First-principles data

the reaction Al(CH3)3* → Al(CH3)2* + CH3* on Mo(110) precovered with 7.1 CH3 per nm², 1.12 nm² cell by r2SCAN+rVV10//rev-vdW-DF2 (remark: the same calculation in rev-vdW-DF2 missed its lab check on clean surfaces' barriers; the layer rearranges into a higher form than its reference, and a lower one may exist; getting through the layer probably has a higher barrier) → activation barrier from the adsorbed reactant 0.58 eV, energy of the transition state relative to the gas-phase reactant -0.07 eV
the reaction CH3C(C)C(CH3)CHO* → CH3C(C)C(CH3)CO* + H* on Ru(10-15) by r2SCAN+rVV10//rev-vdW-DF2 (remark: the same calculation in rev-vdW-DF2 missed its lab check) → activation barrier from the adsorbed reactant 0.59 eV